C on Si's site next to O on N's site in β-Si3N4 (P63/m) (charge -2, C1 symmetry, local vibrational mode: the 2nd highest of 2 found about its light atoms, in a phonon gap) was studied in r2SCAN (remark: may lie within the host's longitudinal optical band), where its tilt of the defect C atom's oscillation direction away from the c-axis equals 33 deg. the gas-phase reaction MoEt6 + H2O → MoEt5(OH) + C2H6 was studied in ωB97M-V//PBE0-D3(BJ) (remark: not checked against measurements; the barrier from the reactants' complex may be much higher), where its apparent enthalpy barrier of the single step at 298 K, relative to infinitely separated reactants equals 68.3 kJ mol⁻¹, its Gibbs free energy of activation at 298 K and 1 bar (one step, relative to separated reactants) equals 116 kJ mol⁻¹, its Gibbs free energy of activation at 500 K and 1 bar (one step, relative to separated reactants) equals 147 kJ mol⁻¹ and its Gibbs free energy of activation at 700 K and 1 bar (one step, relative to separated reactants) equals 178 kJ mol⁻¹.